First-principles data

Calculations on the (210) surface of hafnium molybdenum germanide (Hf4MoGe3) (I4/mcm, #140) with DFT-r2SCAN yield a surface energy of 2.11 J/m2.
With DFT (LDA), we obtain for the (20-21) surface of Co3GeNi3P2 (P-62m, #189) (spin-unpolarized) a surface energy of 2.14 J/m2.
With r2SCAN+rVV10, we obtain for the (001) surface of cesium lanthanum indium telluride (CsLa4InTe4) (P2/m, #10) a surface energy of 0.44 J/m2.
Calculations on the (001) surface of Pd4Pt2Au3Bi intermetallic (P4mm, #99) with r2SCAN+rVV10 yield a surface energy of 1.34 J/m2.